DFT results

- calcium ruthenium oxide CaRuO₄ in I4₁/a, -0.5% isotropic strain within the (001) plane: r²SCAN maximum site-projected spin moment 0.906 Bohr magnetons, ΔE vs. the undeformed cell 0.370 meV/atom, average in-plane stress (tensile positive) -0.933 GPa
- nickel rhodium fluoride NiRhF₆ in R3̄, -1.2% isotropic strain within the (0001) plane: r²SCAN maximum site-projected spin moment 1.807 Bohr magnetons, ΔE vs. the undeformed cell 0.642 meV/atom, average in-plane stress (tensile positive) -0.736 GPa